Calculated properties

bare AlN (10-10) substrate, Al atom (bonded to 2 C and Cl, and to N of the surface) of intact adsorbed AlMe2Cl, θ = 1.08 nm⁻²
functional: r2SCAN+rVV10
remark: at best metastable, as a reacted form is lower
smallest bond length d(Al–C): 1.94 angstrom
longest Al–C bond length: 2.27 angstrom
aluminum–chlorine bond length: 2.36 angstrom
d(Al–N_surf): 1.82 angstrom
height above the topmost non-hydrogen atom of the adsorbate-free surface: 1.8 angstrom